r²SCAN gives monoclinic ordered Sr₀.₅Ca₁.₅YO₃ (Cm) an average nearest-neighbor distance around Ca (CN = 6) of 2.420 Å and an average nearest-neighbor distance around Sr (CN = 6) of 2.513 Å.
r2SCAN+rVV10 gives the (100) surface of Co3Si (Cmcm) (9.3 Å film) (remark: doubtful: it includes the strain energy of another functional's geometry) a surface energy per unit area of 3.24 J m⁻².